DFT results

Compound	System	Functional	Remark	Result
non-crystalline SiO2 with 4.1 surface OH groups per square nanometer	reaction O-H* + Si(nBu)(OH)3 → O-Si(nBu)(OH)2* + H2O (Si(nBu)(OH)3 = butyltrihydroxysilane), cell footprint 1.45 nm²	r2SCAN+rVV10	one patch of a glass that a learned potential made; the slab has a lower form	length of the new Si-O bond in the product 1.62 Å
amorphous InGaZnO4 (cooled at 3 K/ps)	metal with a share of the trapped electrons at an O vacancy holding one H (charge -1; with two electrons trapped on metals)	LAK ΔSCF on r2SCAN geometries	not checked against measurements; a learned potential made the glass; without the cell's charged background, about 0.2 eV higher per unit of positive charge; most sites may ionize in a larger cell; most sites are probably less stable than at charge +1	core-level Zn 2p binding-energy shift (relative to its element's mean in the defect-free film, mean over 6 sites where that is Zn) -0.17 eV; core-level Zn 2p binding-energy shift (relative to its element's mean in the defect-free film, lowest of 6 sites where that is Zn) -0.48 eV; core-level Zn 2p binding-energy shift (relative to its element's mean in the defect-free film, highest of 6 sites where that is Zn) 0.06 eV